{"compound": "RbScIn2Cl6", "space_group": "R3", "system": "neutral Rb vacancy, 40-atom cell", "method": "DFT (LDA)", "total magnetization of the cell [Bohr magnetons]": 1, "largest on-site spin moment [Bohr magnetons]": 0.513}
{"compound": "cubic ZrAu2Ga", "space_group": "#225", "system": "(110)-oriented surface, 4.6 Å thick film", "method": "hybrid DFT (HSE06)", "density of states N(E) averaged over approximately EF ± 0.2 eV [states/eV per atom]": 0.567}
{"compound": "rhombohedral In2Ga2BAs5", "space_group": "#160", "method": "hybrid DFT (HSE06)", "theoretical band gap [eV]": 0.0}
{"compound": "tetragonal BaYIn2", "space_group": "#123", "system": "neutral barium vacancy defect (v_Ba), 32-atom cell, μi = μi(pure element)", "method": "PET-MAD-S 1.6 (machine-learned potential)", "energy of formation [eV]": 2.3}